| Crystal | Space group | Method | Density of electronic states at εF [per eV per atom] |
|---|---|---|---|
| RuTiZr | P4/nmm, #129 | DFT-r2SCAN | 0.95 |
| Mg2ZnAl3 | R-3m | DFT-r2SCAN | 0.42 |
| AuWTi₂ | P4/mmm, #123 | DFT-r2SCAN | 0.80 |
| Zn₂RhLa₈ | C2/m, #12 | DFT-r2SCAN | 0.88 |
| Ag₂Ca₃Ge₃ | Cmcm, #63 | DFT-r2SCAN | 0.37 |
| Sc8C3As2 | C2/m | DFT-r2SCAN | 0.59 |
| CaPtAuGe2 | P4/nmm | DFT-r2SCAN | 0.39 |
| Al₅Fe₂Ti | I4/mmm, #139 | DFT-r2SCAN | 0.47 |
| Rh₇La₄As₆ | Im3̄m, #229 | DFT-r2SCAN | 0.56 |
| Sc2Ru3Zn | R-3m | DFT-r2SCAN | 0.61 |
| ordered YbIn₁.₅Ga₀.₅ | P3m1, #156 | DFT-r2SCAN | 0.30 |
| In₂Rh₃Ti₂ | R3̄m, #166 | DFT-r2SCAN | 0.37 |
| Y3Cu4P4O2 | I4/mmm | DFT-r2SCAN | 0.17 |
| Ni₂ErP₂ | I4/mmm, #139 | DFT-r2SCAN | 0.29 |
| PtNiMo | Imm2, #44 | DFT-r2SCAN | 0.64 |
| InMn₂Tl₂Se₆ | C2/m, #12 | r²SCAN+rVV10 | 0.32 |